Ca4MgSe5 in I4/m by DFT (r2SCAN) -> formation energy -2.1 eV/atom
In3AsSe6 in P-1 by r²SCAN+rVV10 -> formation energy -0.5 eV/atom
MgGa2SiAs4 in I-42m, No. 121 by r²SCAN+rVV10 -> formation energy -0.4 eV/atom
Ba2Sr2Ni8V7MoO32 in C2 by r²SCAN+U -> formation energy -2.3 eV/atom
Na16Hg3Te8 in P4/mmm, No. 123 by r²SCAN+rVV10 -> formation energy -1.0 eV/atom
NaHg2 in P6/mmm, No. 191 by DFT (r2SCAN) -> formation energy -0.3 eV/atom [observed: formation enthalpy = -75 kJ/mol]
La3GdNi4 in P3m1, No. 156 by DFT (r2SCAN) -> formation energy -0.2 eV/atom
Th6Zr21C26 in Fm-3m by DFT-PBEsol -> formation energy -0.7 eV/atom
Nb2PtS6 in P-3m1, No. 164 by DFT (r2SCAN) -> formation energy -0.9 eV/atom
CaCoSi2 in P2_1/m, No. 11 by DFT (r2SCAN) -> formation energy -0.5 eV/atom
RuCd7As16 in I222, No. 23 by r²SCAN+rVV10 -> formation energy 0.0 eV/atom
CsBa11Th4Au24Zn8 in Cmmm by DFT (r2SCAN) -> formation energy -0.7 eV/atom
Y2MoO6 in C2/c, No. 15 by r²SCAN+U -> formation energy -3.2 eV/atom
Nb7V8AsO32 in P1, No. 1 by r²SCAN+U -> formation energy -2.7 eV/atom
BaAl2O(BO3)2 in R32, No. 155 by DFT (r2SCAN) -> formation energy -3.1 eV/atom
CsBO2 (cesium metaborate) in P4_12_12, No. 92 by r²SCAN+rVV10 -> formation energy -2.4 eV/atom [observed: CsBO2 (R-3c): formation enthalpy = -972 kJ/mol (298 K)]
YPtIn in P-62m, No. 189 by DFT (r2SCAN) -> formation energy -1.1 eV/atom
Li2NbPN4 in Pc, No. 7 by DFT (r2SCAN) -> formation energy -1.0 eV/atom
BiSe2 (bismuth diselenide) in C2/m, No. 12 by r²SCAN+rVV10 -> formation energy -0.3 eV/atom
Sr10PbBi4HfO24 in P-1 by DFT (r2SCAN) -> formation energy -2.3 eV/atom
Ca2Cd2As2Se in R-3m, No. 166 by r²SCAN+rVV10 -> formation energy -1.2 eV/atom
NaTcO3 in Pnma, No. 62 by DFT (r2SCAN) -> formation energy -1.8 eV/atom
Mg2ZnB30C6N24 in P-3, No. 147 by DFT (r2SCAN) -> formation energy -1.0 eV/atom
V2O5 in C2/m by r²SCAN+U+rVV10 -> formation energy -2.2 eV/atom [observed: V2O5 (Pmmn): formation enthalpy = -373 kcal/mol (298 K)]